| Crystal | System | Functional | Remark | Total electron-impact ionization cross section at 50 eV [Å²] | Total electron-impact ionization cross section at 70 eV [Å²] | Total electron-impact ionization cross section at 100 eV [Å²] | Total electron-impact ionization cross section at 200 eV [Å²] | Total electron-impact ionization cross section at 500 eV [Å²] | Total electron-impact ionization cross section at 1000 eV [Å²] |
|---|---|---|---|---|---|---|---|---|---|
| gaseous CoCp(vtms) | name: (cyclopentadienyl)(vinyltrimethylsilane)cobalt | binary-encounter-Bethe (BEB) theory on Hartree-Fock orbitals with an ωB97M-V threshold | not checked against measurements | 27.5 | 29.5 | 29.1 | 23.6 | 14.2 | 8.72 |